DFT results

At the DD-PBE0 on HSE06 geometries level, F on O's site in monoclinic ZrO2 [P21/c] (charge 0, spin 1/2, on the O site with 3 Zr at a mean 2.09 Å, about C1 symmetry, nucleus: Zr with 7 O at 2.06 to 2.29 Å, 5.73 Å from the atom with the most spin) shows an integrated spin magnetization in the atom's Voronoi volume of 0.009 electrons. At the HSE06 level, a nitrogen-for-oxygen substitution neighboring an oxygen vacancy defect (N_{O}–Vac_{O}) in zincite (zinc monoxide) (charge 0, spin 1/2, about Cs symmetry, nucleus: O with 4 Zn at 1.94 to 1.99 Å, 1.94 Å from the atom with the most spin, mean of 2 alike, the higher in isotropic coupling's size of 2 such) (remark: this charge is never the stable one) shows a ¹⁷O principal hyperfine coupling constant (smallest in magnitude) of -14.3 MHz, a principal component of A(¹⁷O) with the second-largest magnitude of -14.4 MHz, a ¹⁷O principal hyperfine coupling constant (largest in magnitude) of -26.0 MHz and a core-polarisation term of the isotropic ¹⁷O HFCC of 2.91 MHz. At the B2GP-PLYP-D3(BJ)//ωB97X-D3(BJ) level, the gas-phase dissociative electron attachment e⁻ + TiMe3 → TiMe2⁻ + CH3 (remark: not checked against measurements) shows a minimum energy thermochemically required for the reaction at 0 K of 2.29 eV. At the ωB97M-V//ωB97X-D3(BJ) level, the reaction CH₂ClBr⁺(g) → CHClBr(g) + H⁺(g) (remark: not checked against measurements) shows an E_diss at 0 K of 7.10 eV. At the HSE06 on r2SCAN geometries level, an O atom (bonded to 1 Ga and 2 Zn; to 2 Ga and 2 Zn without the defect; 2.27 Å from the defect) at an O vacancy holding one H (charge +1; as H on metal; the missing O was bonded to 1 In, 1 Ga and 2 Zn; nearest metals Zn at 2.1 Å, Ga at 2.1 Å, In at 2.1 Å, Zn at 2.3 Å and Zn at 3.3 Å) in amorphous InGaZnO4 (remark: such values missed their lab check; a learned potential made the glass; the sign means little, as η is near 1) shows a nuclear quadrupole coupling constant C_Q of ¹⁷O of 4.28 MHz. At the optB88-vdW//r2SCAN+rVV10 level, an inhibitor layer of imidazole (bound by imidazole → imidazole*) on amorphous Al₂O₃ surface with an OH density of 7.2 nm⁻² (surface cell area 1.11 nm²) (remark: r2SCAN+rVV10 missed its lab check on layers' densities and losses; one patch of a glass that a learned potential made; the slab has a lower form) shows a mean reaction energy of the molecules added between 0 and 0.9 per nm² of -1.58 eV. According to r2SCAN, S substituting for Co at the Σ9 (221)[1-10] symmetric tilt grain boundary in fluorite CoSi2 (one impurity atom per 1.27 nm²) (remark: not checked against measurements) has a Rice-Wang strengthening energy per solute atom (positive = strengthening, negative = embrittling), solute in its most stable site on either fracture surface of -2.58 eV, a change in work of separation per unit area (solute at its most stable site on either fracture surface) of -0.33 J m-2 and a segregation energy at the free surface for the solute in its preferred site on either fracture surface, zero at a substitutional site in bulk CoSi₂ (negative = segregates) of -2.56 eV. According to B3LYP-D4/C-PCM with no outer waters, the aqueous species NiF₂(OH)(H₂O)₃⁻ (distorted octahedral, triplet) has a r(O–H) for the most positive H of 0.971 Å, a zero-point vibrational energy (ZPVE) of 231.1 kJ/mol and a CN of Ni of 6. At the harmonic transition-state theory on rev-vdW-DF2 level, the reaction CNH* → NH* + C* on Si-terminated TiSi(210) (axes b < c < a) (remark: this method missed its lab check on barriers; the surface itself rearranges) shows a log10(k_rev/s⁻¹) at 300 °C, per site at unit coverages of -2.3. At the ωB97M-V//ωB97X-D3(BJ) level, gaseous Al(nPr)Cl2 (name: dichloro(propyl)aluminium) shows a vertical ionization energy of 10.38 eV and an AIE of 9.35 eV. At the optB88-vdW//rev-vdW-DF2 level, the bond scission of adsorbed CH₂OH that gives HCHO* and H* on ruthenium (0001) (remark: not checked against measurements) shows an energy of reaction with all species adsorbed separately of -0.48 eV. At the HISS level, a phosphorus-for-silicon substitution (P_{Si}) in zircon-type hafnium(IV) silicate (spin state with total moment 1 μB for defect charge 0 and 0 μB for defect charge -1) (remark: one charge is never the lowest (negative U); it has rearranged away from the named sites; such values missed their lab check) shows a vertical emission energy for radiative electron capture at charge state 0 of 0.07 eV, a vertical electron photoionization energy of the defect in charge state -1 of 5.94 eV, a vertical transition energy for radiative hole capture, initial charge state -1 of 2.27 eV and a vertical photoionisation energy for hole release from charge state 0 of 8.14 eV. According to HISS, a Si vacancy near the interface of pseudomorphic Si0.75Ge0.25 on Si(001) (2.0 Å into the Si from interface 1, at a site bonded to 4 Si, Fermi level at the VBM of Si0.75Ge0.25, against Si) (remark: one site in one model; not checked against measurements) has a ΔE_f, charge state -2 of 6.25 eV. According to HSE06, iridium at a substitutional site (Ir_{Si}) in diamond cubic elemental silicon (lowest-energy structure taken separately for each charge) (remark: the spin is unsure) has a change in defect formation energy at -1.5% volumetric strain under hydrostatic deformation, charge state -1, Fermi level at the VBM of -40 meV, a change in defect formation energy at +1.5% volumetric strain under hydrostatic deformation, charge state -1, Fermi level at the VBM of 37 meV, an E_f(ε) − E_f(0) for charge state q = -1 with E_F at the VBM, biaxial strain ε = -2% in the (001) plane, most favorable orientation of -366 meV, an E_f(ε) − E_f(0) for charge state q = -1 with E_F at the VBM, biaxial strain ε = +2% in the (001) plane, most favorable orientation of -268 meV, a formation enthalpy change of the defect in charge state -1 with uniaxial loading along [110] to -1% strain, preferred orientation, Fermi energy at the valence-band edge of -140 meV and a formation enthalpy change of the defect in charge state -1 with uniaxial loading along [110] to +1% strain, preferred orientation, Fermi energy at the valence-band edge of -145 meV. At the PBEsol + Boltzmann transport with a constant mean free path level, Ta₆S [No. 2] (r²SCAN meta-GGA geometry, axes labelled b, c, a from longest to shortest) (remark: not checked against measurements) shows a transverse orbital magnetoresistance Δρ/ρ at Bλ = 100 T nm (averaged over three axes) of 4.0 %, a transverse orbital magnetoresistance Δρ/ρ at Bλ = 1000 T nm (averaged over three axes) of 98 %, an orbital Δρ/ρ (B ∥ I, three-axis average, Bℓ = 100 T nm) of 2.3 % and an orbital Δρ/ρ (B ∥ I, three-axis average, Bℓ = 1000 T nm) of 42 %. At the ωB97X-D3(BJ) level, the transition structure for formation of Ti(CH₃)Br₃ and Al(CH₃)₂Br via gas-phase ligand exchange of TiBr₄ with Al(CH₃)₃ (2-step reaction in the singlet state, step 1) shows an aluminum–bromine distance for the bond that the reaction forms of 2.65 Å and a Mayer bond order of the Al–Br bond formed in the reaction of 0.28. At the r2SCAN level, Si substituting for Al at the Σ3 (112)[1-10] symmetric tilt grain boundary in L12 Al3Sc (0.61 solute atoms per nm²) (remark: not checked against measurements) shows an E_seg at the most stable site vs. the same site type in bulk Al₃Sc (negative if bound) of -0.65 eV. According to r2SCAN+rVV10, wz-AlN with a cation-site Er concentration of 41.7% (fully relaxed, one Al₂₈Er₂₀N₄₈ SQS, lowest unconstrained polarization switching pathway found for 48 f.u.) (remark: not checked against measurements) has a ferroelectric switching barrier of 43.4 meV per formula unit. At the r2SCAN level, Fe lattice diffusion in face-centred cubic Cu (remark: this method missed its lab check) shows an E(substitutional Fe) − E(most stable Fe state there) of 0.00 eV and a substitutional iron–copper vacancy pair energy relative to the most stable iron state there of 1.14 eV. According to RPBE//PBE0-D3(BJ), the gas-phase reaction Al(N(CH3)2)I2 → AlHI2 + CH3NCH2 (remark: the same calculation in ωB97M-V missed its lab check on main-group barriers) has a ΔH‡_298 (single step) of 145.4 kJ/mol. According to RPBE ΔSCF on r2SCAN+rVV10 geometries, a C atom (bonded to O, and to Ir of the surface) of intact adsorbed CO on Ir(111)-(2×2)-O (θ = 1/4, fcc sites) (surface coverage 0.98 nm⁻²) (remark: not checked against measurements) has a C 1s binding energy shift relative to C bonded to O in gas-phase CO (work function of the adsorbate-free surface added) of -4.75 eV. At the detailed balance with unit sticking on optB88-vdW//rev-vdW-DF2 level, Al(CH₃)₂Cl/θ-CuAl₂(001) (Al-terminated) (remark: the same calculation in rev-vdW-DF2 missed its lab check on binding energies) shows a log10 of the desorption rate constant in s⁻¹ at 200 °C of 3.1, a log10 of the desorption rate constant in s⁻¹ at 300 °C of 5.5 and a log10 of the desorption rate constant in s⁻¹ at 400 °C of 7.1. At the r2SCAN level, an O atom (bonded to 3 In and 1 Ga; 3.76 Å from the defect) at interstitial H (charge -1; as a hydroxyl; nearest metals Ga at 2.5 Å, In at 2.6 Å, In at 2.8 Å, In at 2.9 Å and In at 3.0 Å) in amorphous InGaO_x (In/Ga = 1/1) (remark: not checked against measurements; a learned potential made the glass; metals trap two of the electrons, and in HSE06 such forms are almost never as stable as charge +1; includes a lasting rearrangement of the glass; without the cell's charged background, about 0.2 eV higher per unit of positive charge; with the core hole its sign may differ) shows an O 1s binding energy shift without final-state effects, relative to the O average in the defect-free film of 0.28 eV and an initial-state oxygen 1s core-electron binding energy minus that of the same atom without the defect of -0.14 eV. At the r2SCAN+rVV10 level, a surface O atom (bonded to H and Si, and to Hf of the adsorbate; level with the adsorbate-free surface's top heavy atom) beside the adsorbed product of the step O-HfCl3* + tBuOH → O-HfCl2(OtBu)* + HCl (earlier: HfCl4 binds at O-H and loses Cl as HCl) on silanol-terminated SiO₂ (α-cristobalite, (101) face) with 4.9 single ≡Si–OH sites per nm² (surface coverage 0.61 nm⁻²) (remark: the product may have lower forms) shows an oxygen–hydrogen bond length of 0.97 Å, an oxygen–silicon bond length of 1.67 Å and a bond length between surface O and adsorbate Hf of 2.37 Å. According to ωB97M-V//ωB97X-D3(BJ), the electron-induced dipolar dissociation of gaseous HfF₂Cl into Cl⁻ and HfF₂⁺ (remark: not checked against measurements) has a minimum energy thermochemically required for the reaction at 0 K of 9.18 eV. At the LAK on r2SCAN geometries level, an O atom (neighbours Ga at 1.92 Å (which has 4 O), Ga at 1.97 Å (5 O), In at 2.20 Å (6 O), In at 2.26 Å (5 O); 2.93 Å from the defect) at interstitial H (charge -1; as H on metal; nearest metals In at 1.9 Å, In at 1.9 Å, Ga at 2.7 Å, Zn at 3.0 Å and Zn at 3.0 Å) in amorphous phase of In-Ga-Zn-O with 3:1:1 cation stoichiometry (remark: such values missed their lab check; a learned potential made the glass; usually not the lowest form at this charge; includes a lasting rearrangement of the glass) shows a nuclear quadrupole coupling constant C_Q of ¹⁷O of -1.99 MHz and a quadrupolar asymmetry of 0.53. According to RPBE, diffusion of the Mo vacancy along the coincidence interface of tetragonal MoSi2(110) with β-Si3N4(0001) (surface cell ratio 3:1, misorientation 29.9°, ε1 = 3.1% and ε2 = 2.8% in Si₃N₄) (remark: the same calculation in r2SCAN missed its lab check; an idealized interface) has a ΔE_m ([-111]) of 3.18 eV, a migration energy barrier for the in-plane direction perpendicular to [-111] of 3.18 eV, a minimum migration barrier over directions, relative to the bulk value of -2.15 eV and a migration barrier in the easiest direction minus the bulk's, plus the segregation energy of -3.99 eV. At the CCSD(T)//PBE0-D3(BJ) level, the gas-phase reaction InCp + HF → InF + CpH (remark: not checked against measurements; the barrier from the reactants' complex may be much higher) shows an enthalpy of activation at 298 K (one step, relative to separated reactants) of 35.2 kJ/mol. At the r2SCAN-D4//ωB97X-D3(BJ) level, the gas-phase dissociative electron attachment e⁻ + Hf(OiPr)4 → Hf(OiPr)3⁻ + OiPr (remark: not checked against measurements) shows a minimum energy thermochemically required for the reaction at 0 K of 4.73 eV. At the harmonic transition-state theory on RPBE//rev-vdW-DF2 level, SiCl₂I* → SiCl₂* + I* on the Si-terminated NbSi₂(10-12) surface shows a base-10 logarithm of the forward reaction rate constant in s⁻¹ at 200 °C of 11.6, a base-10 logarithm of the forward reaction rate constant in s⁻¹ at 300 °C of 11.8, a base-10 logarithm of the forward reaction rate constant in s⁻¹ at 400 °C of 11.9 and a log10(k_rev/s⁻¹) at 300 °C, per site at unit coverages of 7.4. At the r2SCAN+rVV10 level, initially clean Al(110) after adsorption of 13.3 I atoms per nm² (0.90 nm² supercell) (remark: a rebuilt layer, which a real surface needn't reach) shows a Bader charge state (average net charge) of newly added I attached to 2 Al of -0.74 e and a mean I-Al bond distance for added I coordinated to 2 Al of 2.755 Å. According to r2SCAN+rVV10, the 180° domain wall parallel to (10-10) in CdSe (wurtzite, P6_3mc) (IDB* (zigzag) inversion domain wall, biaxial strain -3% normal to the polar axis) (remark: not checked against measurements; the cell's two walls may interact) has an E_DW of 132.8 mJ/m² and a domain-wall motion barrier per unit wall area of 236.3 mJ/m².